Computed values

| formula | system | method | remark | result |
|---|---|---|---|---|
| clean Ir(111) | inhibitor layer of (dimethylamino)trimethylsilane (bound by SiMe3(NMe2) → SiC5H14N* + ½ H2), 1.59 nm² periodic slab model | RPBE//r²SCAN+rVV10 | r2SCAN+rVV10 missed its lab check on layers' densities and losses | saturation coverage (until sites run out or further molecules gain over 0.8 eV less than the first) 1.9 molecules per nm² |
| OH-terminated amorphous HfO2 (6.7 OH nm⁻²) | reaction O-[C3H9Si]* + Hf(OiPr)4 → O-Hf(OiPr)3* + [C3H9Si]OiPr (Hf(OiPr)4 = tetraisopropoxohafnium) at a full inhibitor layer of (dimethylamino)trimethylsilane (bound by SiMe3(NMe2) + H* → SiC3H9* + C2H7N; 2.5 per nm²), 1.19 nm² periodic slab model | ωB97M-V//r²SCAN+rVV10 | not checked against measurements; one patch of a glass that a learned potential made | transition-state energy (relative to the separated reactants) -0.16 eV; reaction energy (from the separated reactants to the adsorbed products) -1.10 eV; reaction energy (from the separated reactants to the separated products) -0.57 eV |
| clean Mo(110) | reaction MoF6 → MoF4* + F* + F* at a full inhibitor layer of acetylacetone (enol) (bound by Hacac → C5H7O2* + ½ H2; 3.3 per nm²), 1.54 nm² surface unit cell, gas-phase pressure of 10 Pa | transition-state theory on rev-vdW-DF2//r²SCAN+rVV10 | not checked against measurements; each molecule is taken to wait as the bound ion; the adsorbed precursor is ionized, so this holds only at about one per cell; the inhibitors move aside, over an unknown barrier; with estimated vibrations | Arrhenius activation energy of the reaction from the adsorbed state (400 °C) 1.17 eV; log10 of the rate constant of the reaction from the adsorbed state in s⁻¹ (400 °C) 3.6; log10 of the forward rate per site in s⁻¹, ignoring the reverse reaction (400 °C) 1.7 |
| clean Ru(0001) | reaction Al(iBu)3 → C12H26Al* + H* (by C-H scission; Al(iBu)3 = triisobutylaluminium) at a full inhibitor layer of aniline (bound by aniline → C6H6N* + ½ H2; 1.9 per nm²), 1.57 nm² surface unit cell, gas-phase pressure of 10 Pa | transition-state theory on rev-vdW-DF2//r²SCAN+rVV10 | not checked against measurements; assumes that the H is carried off; with estimated vibrations | log10 of the net rate per site in s⁻¹, ignoring competing reactions (150 °C) -1.5; log10 of the net rate per site in s⁻¹, ignoring competing reactions (250 °C) 1.3; log10 of the net rate per site in s⁻¹, ignoring competing reactions (350 °C) 2.3 |
| clean Rh(111) | tricarbonyl(trimethylenemethane)ruthenium adsorbed on a full inhibitor layer of aniline (bound by aniline → C6H6N* + ½ H2; 3.0 per nm²), 0.99 nm² periodic slab model | r²SCAN+rVV10 | not checked against measurements; r2SCAN+rVV10's magnetism here may be an artefact | molecular adsorption energy (negative if bound) -0.80 eV |
| clean Cu(111) | reaction C6H9* + H2O → BuCCH + OH* at a full inhibitor layer of 1-hexyne (bound by BuCCH → C6H9* + ½ H2; 6.1 per nm²), 1.48 nm² surface unit cell, gas-phase pressure of 10 Pa | transition-state theory on r²SCAN+rVV10 | this method missed its lab check on layers' densities and losses; includes a rearrangement of the surface; other bonds change too | log10 of the net rate per site in s⁻¹, ignoring competing reactions (150 °C) -10.1; log10 of the net rate per site in s⁻¹, ignoring competing reactions (250 °C) -6.9; log10 of the net rate per site in s⁻¹, ignoring competing reactions (350 °C) -4.8; log10 of the net rate per site in s⁻¹, ignoring competing reactions (450 °C) -3.7 |
| clean (100) surface of TiN | Mo(CO)6 adsorbed on a full inhibitor layer of butanal (bound by butanal → C4H7O* + ½ H2; 5.6 per nm²), 1.78 nm² surface unit cell, gas-phase pressure of 10 Pa | transition-state theory on optB88-vdW//r²SCAN+rVV10 | not checked against measurements; with estimated vibrations | log10 of the equilibrium fractional coverage by the intact molecule, ignoring reactions (250 °C) -6.2 |
| OH-terminated amorphous SiO2 (4.1 OH nm⁻²) | reaction O-H* + MoO2Cl2 → O-MoO2Cl* + HCl at a full inhibitor layer of (dimethylamino)dimethyl(octyl)silane (bound by SiMe2(nOct)(NMe2) + H* → SiC10H23* + C2H7N; 2.8 per nm²), 1.45 nm² periodic slab model | HSE06-D3(BJ)//r²SCAN+rVV10 | not checked against measurements; an unconfirmed saddle; one patch of a glass that a learned potential made; the slab has a lower form | transition-state energy (relative to the separated reactants) 1.42 eV; activation barrier (from the adsorbed state) 2.22 eV |
| β-Si3N4(0001) with 6.0 OH and 6.0 NH per nm², carrying the product of O-H* + Ru(cymene)(chd) → O-Ru(cymene)(chd·H)* | H2 adsorbed, 1.50 nm² surface unit cell, gas-phase pressure of 10 Pa | transition-state theory on r²SCAN+rVV10 | not checked against measurements; the slab has a lower form | log10 of the equilibrium fractional coverage by the intact molecule, ignoring reactions (250 °C) -8.0 |
| clean W(110) | reaction WOCl4 → WOCl4* (between the inhibitors) at a full inhibitor layer of butanethiol (bound by BuSH → C4H9S* + ½ H2; 6.1 per nm²), less one molecule per cell,, 1.48 nm² surface unit cell, gas-phase pressure of 10 Pa | transition-state theory on rev-vdW-DF2//r²SCAN+rVV10 | not checked against measurements; a lower path may exist; from a constrained structure, not a true saddle; its electronic state is in doubt; the adsorbed precursor is ionized, so this holds only at about one per cell; the inhibitors move aside, over an unknown barrier; the reference layer relaxed to a lower form; the top may be a constrained point on the way into the layer; with estimated vibrations | log10 of the net rate per site in s⁻¹, ignoring competing reactions (250 °C) 4.1; log10 of the net rate per site in s⁻¹, ignoring competing reactions (400 °C) 3.5; log10 of the net rate per site in s⁻¹, ignoring competing reactions (550 °C) 0.5 |
| amorphous Ta2O5 with 4.7 OH per nm² | reaction O-H* + Ru(cymene)(chd) → O-Ru(chd)(cymene·H)* (Ru(cymene)(chd) = (1,3-cyclohexadiene)(p-cymene)ruthenium), 1.27 nm² cell | ωB97M-V//r²SCAN+rVV10 | not checked against measurements; one patch of a glass that a learned potential made; the slab has a lower form | reaction energy (from the separated reactants to the adsorbed products) -0.41 eV |
| O-Ru(EtCp)*-modified a-TiO2 (4.1 OH per square nanometre), the chemisorbed product of O-H* + Ru(EtCp)(NC4H4) → O-Ru(EtCp)* + pyrrole | reaction Ru(EtCp)* + H2 → RuH(EtCp)* + H* (with that H on an atom that held the fragment), 1.46 nm² periodic slab model | HSE06-D3(BJ)//r²SCAN+rVV10 | not checked against measurements; one patch of a glass that a learned potential made; the path runs on past a lower product | reaction energy (from the separated reactants to the adsorbed products) 0.80 eV |